HSE06 on r2SCAN geometries run on low-density amorphous InGaZnO4 (5.24 g/cm³), O atom (bonded to 2 In and 2 Zn; 3.78 Å from the defect) at an O vacancy holding one H (charge -1; as H on metal; the missing O was bonded to 1 In and 2 Zn; nearest metals In at 1.7 Å, Zn at 1.8 Å, Zn at 1.9 Å, Zn at 2.5 Å and Zn at 3.2 Å) (remark: such values missed their lab check; a learned potential made the glass; metals trap two of the electrons, and in HSE06 such forms are almost never as stable as charge +1) finished: ¹⁷O C_Q = 0.89 MHz